Simulation summary

hydroxylated monoclinic HfO2(-111), with 2.3 terminal OH and 2.3 bridging OH per nm², Cl atom (bonded to Hf of the surface) of intact adsorbed SiH3Cl, coverage 0.76 per nm² by r2SCAN on r2SCAN+rVV10 geometries (remark: partly dissociated, with a bond stretched by over 18%; at best metastable, as a reacted form is lower) -> ground-state Bader charge of Cl -0.70 e, QTAIM charge of Cl in the presence of the core hole, including the hole's charge 0.03 e, adsorbate Bader electron gain in the core-hole state (overstates charge transfer) 0.22
hydroxylated monoclinic ZrO2(-111) surface (4.5 bridging OH/nm²), Cl atom (bonded to Hf, and to Zr of the surface; accepting an H bond from O; one of 2 alike) of intact adsorbed HfCp2Cl2, surface concentration Γ = 0.75 nm⁻² by r2SCAN on r2SCAN+rVV10 geometries (remark: partly dissociated, with a bond stretched by over 18%; at best metastable, as a reacted form is lower; a bond of the surface opens) -> ground-state Bader charge of Cl -0.73 e, QTAIM charge of Cl in the presence of the core hole, including the hole's charge -0.02 e, adsorbate Bader electron gain in the core-hole state (overstates charge transfer) 0.16